V2Pt(1 1 0) surface [I4/mmm, no. 139], 9.3 Å thick film
functional: HSE06 hybrid DFT
calculated energy band gap: 0.0 eV

Ge2TeS3 [C2]
functional: MACE-MPA-0 (machine-learned potential)
transverse sound velocity vt of the polycrystalline aggregate: 1.860 km s⁻¹
Debye temperature ΘD from the average sound velocity: 202.3 K

Co2CuSi2 [P4/mbm], As substituting for Si, 1 in 12
functional: r2SCAN meta-GGA
density of states within about 0.4 eV of the Fermi energy: 0.323 states/eV per atom

CrP(1 0 0) surface [I41md, no. 109], 9.0 Å thick film
functional: PET-OMat-S (machine-learned potential)
surface energy σ: 2.3 J/m2